## iron germanide (Fe$_9$Ge) in C2/m, No. 12
DFT (r2SCAN) results
minimum distance between any two atoms: 2.446 Å

## Hg2InSe in C2/m
DFT (PBEsol) results
minimum distance between any two atoms: 2.672 Å

## scandium aluminum niobium oxide (Sc$_2$AlNbO$_7$) in Cm, No. 8
hybrid DFT (HSE06) results
minimum distance between any two atoms: 1.773 Å

## HgZn$_2$SSe$_2$ in Cm, No. 8
hybrid DFT (HSE06) results
minimum distance between any two atoms: 2.350 Å

## tin titanium oxide (SnTiO$_3$) in P2$_1$/m, No. 11
hybrid DFT (HSE06) results
minimum distance between any two atoms: 1.760 Å

## cadmium zinc oxide (CdZn$_2$O$_3$) in Cc, No. 9
hybrid DFT (HSE06) results
minimum distance between any two atoms: 1.969 Å

## intermetallic Zr$_3$NbBi in C2/m, No. 12
DFT (r2SCAN) results
minimum distance between any two atoms: 2.839 Å

## Sb6S2Te7 in C2/m
hybrid DFT (HSE06) results
minimum distance between any two atoms: 2.571 Å

## zirconium molybdenum nitride (Zr$_2$MoN$_3$) in C2/m, No. 12
DFT (r2SCAN) results
minimum distance between any two atoms: 2.190 Å

## intermetallic Co$_2$Ag$_3$Al$_3$ in Cm, No. 8
DFT (PBEsol) results
minimum distance between any two atoms: 2.412 Å

## ordered Sn$_{0.2}$Ge$_{0.8}$Te in Cm, No. 8
DFT (PBEsol) results
minimum distance between any two atoms: 2.837 Å

## Cs$_2$HOCl in P2$_1$/m, No. 11
hybrid DFT (HSE06) results
minimum distance between any two atoms: 0.961 Å